## HfO2 (space group Pca21), Al on Hf's site next to Ti on Hf's site, charge 0, spin 1/2, about C1 symmetry, nucleus: Hf with 7 O at 2.05 to 2.29 Å, 3.57 Å from the atom with the most spin
HSE06 results
remark: a lower, rearranged state exists; the electron may be partly the host's own
Voronoi atomic spin population ρ: 0.000 electrons

## 4H-carborundum (space group P6_3mc, No. 186), F_i-Be_Si pair, 4H polytype, charge 0, spin 1/2, on the hexagonal site of Si, about Cs symmetry, nucleus: Si with 4 C at 1.88 to 1.89 Å, 4.54 Å from the atom with the most spin
r2SCAN on HSE06 geometries results
Voronoi atomic spin population ρ: 0.009 electrons

## monoclinic zirconium(IV) oxide, Va_O-Ga_Zr pair, charge -2, spin 1/2, on the O site with 3 Zr at a mean 2.09 Å, about C1 symmetry, nucleus: Zr with 7 O at 2.04 to 2.27 Å, 3.46 Å from the atom with the most spin
DD-PBE0 on HSE06 geometries results
Voronoi atomic spin population ρ: 0.013 electrons